DFT results

Task: estimate the DFT-PBEsol result for the band of the antisymmetric C-O stretch of O bonded to C and Hf (one mode per cell) at the reacting site after the step OH* + CF3COOH → O2CCF3* + H2O on hydroxylated monoclinic HfO2(-111), with 2.3 terminal OH and 2.3 bridging OH per nm² (1.3 nm² cell) (remark: not checked against measurements; the product may have lower forms).
Answer: IIR per cell (E ⊥ surface) 0.0 km/mol

Task: estimate the PBEsol + Kubo-Greenwood result for random substitution of nitrogen by hydrogen in TaN (P-6m2) (11.8 defects per 100 lattice sites, i.e. 24% of the N sublattice, static lattice, directionally averaged) (remark: not checked against measurements; unreliable and perhaps mostly an artifact, as the method gives even the perfect crystal a sizable resistivity; the host has few or slow carriers, so it may be off severalfold; many defects may have changed form on relaxing; not fully relaxed).
Answer: residual electrical resistivity 389 μΩ cm and residual resistivity per unit defect concentration 33 μΩ cm per % of sites

Task: estimate the DFT-r2SCAN result for an H atom (neighbours Ga at 1.65 Å (which has 3 O), Zn at 1.72 Å (3 O); nearest O at 2.75 and 2.85 Å) at an O vacancy holding one H (charge 0; as H on metal; the missing O was bonded to 1 Ga and 2 Zn; nearest metals Ga at 1.7 Å, Zn at 2.1 Å, In at 2.6 Å, Zn at 3.0 Å and Zn at 3.4 Å) in amorphous InGaZnO4 (remark: a learned potential made the glass; this form is never the stable one in HSE06).
Answer: s-channel spin population in the atom's projector augmented-wave sphere 0.008 electrons

Task: estimate the LDA + Kubo-Greenwood on PBEsol geometries result for randomly placed interstitial C atoms in Ru (P63/mmc) (3.1 per 100 lattice sites, atoms at rest, averaged over directions) (remark: not checked against measurements).
Answer: residual electrical resistivity 9.6 μΩ cm and residual resistivity per unit defect concentration 3.1 μΩ cm per % of sites

Q: What does ωB97M-V//ωB97X-D3(BJ) give for the gas-phase protolysis Pt(MeCp)(CH3)3 + HI → Pt(CH3)3I + MeCpH (MeCpH: 1-methylcyclopentadiene) (remark: this method missed its lab check on transition metals' reaction enthalpies)?
A: The ΔH of reaction at 298 K is 20.5 kJ mol⁻¹, the ΔrG(100 °C, 1 bar) is 4.2 kJ mol⁻¹, the ΔrG(200 °C, 1 bar) is 0.0 kJ mol⁻¹, the ΔrG(300 °C, 1 bar) is -4.0 kJ mol⁻¹ and the ΔrG(400 °C, 1 bar) is -7.8 kJ mol⁻¹.

Q: What does DFT (LDA) give for wurtzite GaN with Sc on 41.7% of the cation sites ((0001) film at 0% biaxial strain, one quasi-random Ga28Sc20N48 cell, single domain) (remark: not checked against measurements)?
A: The piezoelectric tensor element e33 is 2.11 C/m², the piezoelectric tensor element e31 is -0.61 C/m², the piezoelectric tensor element e15 is -0.26 C/m² and the clamped-film piezoelectric coefficient e31,f is -2.07 C/m².

Q: What does optB88-vdW//rev-vdW-DF2 give for CO adsorbed on Al/Ir-terminated IrAl(110) (surface cell area 1.02 nm²) (remark: not checked against measurements)?
A: The average E_ads at 1.0 adsorbates/nm², negative for exothermic adsorption is -2.11 eV, the average E_ads at 3.9 adsorbates/nm², negative for exothermic adsorption is -2.03 eV, the average E_ads at 5.9 adsorbates/nm², negative for exothermic adsorption is -1.95 eV, the average E_ads at 7.8 adsorbates/nm², negative for exothermic adsorption is -1.80 eV, the average E_ads at 9.8 adsorbates/nm², negative for exothermic adsorption is -1.50 eV and the average E_ads at 11.7 adsorbates/nm², negative for exothermic adsorption is -1.31 eV.

Task: estimate the ωB97X-D3(BJ) result for gaseous Al(acac) (name: (acetylacetonato)aluminium).
Answer: zero-point energy 3.093 eV

Q: What does RPBE ΔSCF on r²SCAN+rVV10 geometries give for a C atom (bonded to 2 H and 2 C; C-C 1.52 to 1.53 Å) of gaseous butylphosphonic acid (BuPO3H2) (isolated gas-phase molecule)?
A: The EB(C 1s) (E_vac = 0, calibrated to one experimental line) is 290.71 eV and the C 1s CLS relative to C coordinated to 4 H in an isolated CH4 molecule is -0.13 eV.

Task: estimate the rev-vdW-DF2 result for an ordered monolayer of the amine C12H27N (R-NH2 → RNH2*, R = dodecyl) on adsorbate-free W(110) surface (Γ = 4.72 molecules nm⁻², 1/cell) (remark: this kind of calculation missed its lab check; such changes were mostly too negative).
Answer: change in work function after coating (Δφ) -2.96 eV

Task: estimate the r²SCAN molecular dynamics result for the recoil ejection of MoO6S from the surface of monolayer of MoS2, then modified (added O: 5.7 per nm²) (1.40 nm² cell, 0 K, initial velocity along the outward normal given to the whole MoO6S unit, which is anchored by 1 Mo-O bond and whose Mo sits 2.66 Å below the top atom) (remark: not checked against measurements).
Answer: estimated residual outward kinetic energy of MoO6S after escape, for a recoil energy of 2.657 eV 0.29 eV and estimated residual outward kinetic energy of MoO6S after escape, for a recoil energy of 4.429 eV 1.85 eV

Task: estimate the scalar-relativistic LDA result for an isolated pair of neutral Ti and Ta atoms (lowest electronic state found, spin-unrestricted) (remark: unlike r2SCAN's).
Answer: difference between the numbers of majority- and minority-spin electrons at 1.6 Å 3